compound & symmetry & case & functional & remark & result \\
\hline
In2SeS & R3m & - & DFT (LDA) & - & m$_h$* (harmonic average over directions) 0.193 m_0 \\
Mg6CdZnO8 & P4/mmm & neutral Mg vacancy (site 3 of 3), 32-atom cell & DFT-PBEsol & doubtful: the moment doesn't fit the electron count, so bands are partly filled on this k-mesh & total spin magnetic moment of the cell 0.536 μB; maximum spin magnetic moment on a single atom 0.066 μB \\